SiGeN2O (Cc) was studied in MACE-MPA-0+D3(BJ) (machine-learned potential), where its ΔE_mix vs. Cmc21 Ge₂N₂O and Cmc21 Si₂N₂O equals 2.239 meV/atom.